First-principles data

Compound, Space group, System, Theory, Work function φ [eV]
YbHg2, -, "(11-20)-oriented film, roughly 10 angstroms thick", HSE06, 3.84
(100)-oriented V5Pd surface, #12, 8.9 Å thick film, HSE06, 3.98